A defect pair of a B atom occupying a Si lattice site and an Y atom occupying a Hf lattice site in zircon-type HfSiO$_{4}$ (charge 0, Cs symmetry) was studied in RPBE at r²SCAN's lattice, where its mean distance from B to 2 O neighbours (for the defect's B) equals 1.384 Å.